Simulation summary

crystal	system	functional	remark	lattice thermal conductivity at 300 K with a boundary scattering length of 20 nm [W/(m·K)]	lattice thermal conductivity at 300 K with a boundary scattering length of 100 nm [W/(m·K)]	lattice thermal conductivity at 300 K with a boundary scattering length of 1000 nm [W/(m·K)]
4H-SiC	beryllium incorporated on the carbon sublattice (Be_C), 4H polytype, quasicubic carbon site, -2 charge state, defect density 1 × 10²⁰ cm⁻³, without phonon-electron scattering, orientational average	r2SCAN + T-matrix and Boltzmann transport	this method missed its lab check on dopants that give free carriers; the defect's scattering is probably a little low; the change in the bonds probably reaches beyond the atoms calculated	25.5	59.1	132